{"formula": "(0001)-oriented 4H-SiC whose topmost Si atoms each carry one chemisorbed H", "case": "reaction Mo(CO)6 → Mo(CO)5* + CO, 0.98 nm² surface unit cell", "xc": "r2SCAN+rVV10", "remark": "on the hexagonally stacked one of this polytype's two terraces; the saddle may be that of another motion", "Mo–C separation at the saddle point for the bond that breaks [Å]": 3.52, "lower bound on the imaginary frequency of the transition state [cm^-1]": 54, "zero-point energy correction to the transition-state energy relative to the separated reactants [eV]": -0.05}
{"formula": "bare Pt(111) slab", "case": "reaction Mo(CO)6 → Mo(CO)5* + CO*, 1.07 nm² surface unit cell", "xc": "r2SCAN+rVV10", "remark": "its electronic state is in doubt", "Mo–C separation at the saddle point for the bond that breaks [Å]": 2.66, "lower bound on the imaginary frequency of the transition state [cm^-1]": 114, "zero-point energy correction to the transition-state energy relative to the separated reactants [eV]": 0.00}
{"formula": "bare NiAl(110) slab", "case": "reaction Mo(CO)6 → Mo(CO)5* + CO*, 0.92 nm² surface unit cell", "xc": "r2SCAN+rVV10", "Mo–C separation at the saddle point for the bond that breaks [Å]": 2.37, "lower bound on the imaginary frequency of the transition state [cm^-1]": 107, "zero-point energy correction to the transition-state energy relative to the separated reactants [eV]": -0.02}